First-principles data

Calculations on an O atom (of a hydroxyl; neighbours Zn at 1.93 Å (which has 4 O), In at 2.13 Å (6 O), Zn at 2.17 Å (5 O); H at 0.979 Å; 0.98 Å from the defect) at interstitial H (charge +1; as a hydroxyl; nearest metals Zn at 2.2 Å, Zn at 2.4 Å, In at 2.5 Å, Ga at 2.7 Å and Ga at 2.8 Å) in amorphous InGaZnO4 (1 eV broadening, energy scale calibrated to ZnO's measured peak) with LAK with a full core hole on r²SCAN geometries (remark: not checked against measurements; a learned potential made the glass) yield an O K-edge peak absorption cross section (single peak) of 1.25 Mb.